Computed values

orthorhombic Al1 Cu1 S1 Te1 (I212121); r²SCAN; ΔH_f -0.63 eV/atom